First-principles data

We ran r2SCAN+rVV10 on Tl2CuRhBr6 (R-3) and found that its cell volume per atom is 26.1 Å³ per atom.

We ran r²SCAN on trigonal GdCmO3 (P-3m1, No. 164) and found that its cell volume per atom is 14.6 Å³ per atom.